Simulation summary

Calculations on the (11-20) Au1 Pt2 Sr6 surface [No. 162] (11.1 Å film) with HSE (remark: doubtful) yield a density of states within about 0.2 eV of the Fermi level of 0.446 states/eV per atom.
Calculations on the (001) N5 Nb3 Ti2 surface [No. 12] (19.4 Å film) with r2SCAN-L yield a density of states within about 0.2 eV of the Fermi level of 0.397 states/eV per atom.
Calculations on the (010) Ag1 Au2 Ca2 In3 Y1 surface [No. 38] (20.3 Å film) with AM05 (remark: doubtful) yield a density of states within about 0.2 eV of the Fermi level of 0.565 states/eV per atom.
Calculations on 211 MAX phase Ta2AlC with r2SCAN+SOC yield a density of states within about 0.2 eV of the Fermi level of 0.331 states/eV per atom.
With HISS, we obtain for the (110) surface of RuH [Fm-3m] (7.0 Å film) a density of states within about 0.2 eV of the Fermi level of 0.472 states/eV per atom.
With BEEF-vdW, we obtain for the (100) Fe2 Ni1 surface [No. 62] (10.0 Å film) a density of states within about 0.2 eV of the Fermi level of 0.916 states/eV per atom, a spin polarisation near the Fermi level of -67.92 % and a largest spin moment on one atom of 2.959 μB.
Calculations on a (10-10) surface slab of In1 Pd1 Ti1 (about 8 Å thick, with Mg for the outermost In) with HSE yield a density of states within about 0.2 eV of the Fermi level of 0.631 states/eV per atom.
Calculations on the (110) Al1 Sc2 Y1 surface [No. 99] (4.7 Å film) with BEEF-vdW yield a density of states within about 0.2 eV of the Fermi level of 1.677 states/eV per atom.
Calculations on Zr6PtPd [I4/mmm] with HSE12s yield a density of states within about 0.2 eV of the Fermi level of 0.683 states/eV per atom.
With DFT-LDA, we obtain for the (110) In1 Ni1 Pd1 Zn1 surface [No. 216] (4.3 Å film) a density of states within about 0.2 eV of the Fermi level of 0.520 states/eV per atom.
Calculations on the (110) surface of BaAu2Al3 [C2/m] (4.2 Å film) with MS0 yield a density of states within about 0.2 eV of the Fermi level of 0.384 states/eV per atom.
With r2SCAN+SOC, we obtain for the (010) surface of La2In [Pnma] (5.5 Å film) a density of states within about 0.2 eV of the Fermi level of 1.400 states/eV per atom.
Calculations on the (110) Ag1 Hf1 Zr1 surface [No. 107] (9.0 Å film) with HSE yield a density of states within about 0.2 eV of the Fermi level of 0.960 states/eV per atom.
With r²SCAN, we obtain for Ag1 Au1 Pd1 Y1 [No. 119] a density of states within about 0.2 eV of the Fermi level of 0.484 states/eV per atom and a mean Fermi velocity of 4.885 10⁵ m/s.
With WC, we obtain for a (100) surface slab of Ta4 W1 (about 7 Å thick ({210} on the underlying cubic axes), with Mo for the outermost Ta) a density of states within about 0.2 eV of the Fermi level of 0.966 states/eV per atom.
With GGA-PBEsol, we obtain for the (100) Au5 Ta1 surface [No. 12] (6.0 Å film) a density of states within about 0.2 eV of the Fermi level of 0.532 states/eV per atom.
Calculations on the (11-20) Cu1 Ni1 Ta1 surface [No. 187] (8.3 Å film) with WC yield a density of states within about 0.2 eV of the Fermi level of 0.944 states/eV per atom.
With r²SCAN, we obtain for the (010) Ba4 Ca3 Sr2 surface [No. 12] (9.3 Å film) a density of states within about 0.2 eV of the Fermi level of 1.636 states/eV per atom.
Calculations on the (100) Ca1 Ga2 Ge1 Pd1 surface [No. 107] (8.2 Å film) with r2SCAN+SOC yield a density of states within about 0.2 eV of the Fermi level of 0.296 states/eV per atom.
With GGA-PBEsol, we obtain for the (110) surface of CaY2Ru [P4/mmm] (4.8 Å film) a density of states within about 0.2 eV of the Fermi level of 1.056 states/eV per atom.
Calculations on the (111) C1 Hf2 Ru6 surface [No. 225] (13.7 Å film) with HSE yield a density of states within about 0.2 eV of the Fermi level of 0.646 states/eV per atom.
With optPBE-vdW, we obtain for a (001) film of La2Rh2Zn (about 12 Å thick (on the ordered crystal's own axes), with Pt for the outermost Rh) a density of states within about 0.2 eV of the Fermi level of 0.766 states/eV per atom.
Calculations on the (110) Co2 Si1 Zn1 surface [No. 225] (3.9 Å film) with vdW-DF3-opt2 (remark: doubtful: the average over energy may be far from the value at the Fermi level itself, and can even change the other way) yield a density of states within about 0.2 eV of the Fermi level of 1.383 states/eV per atom.
With BEEF-vdW, we obtain for BaMnN3 [Cmcm] a density of states within about 0.2 eV of the Fermi level of 0.466 states/eV per atom.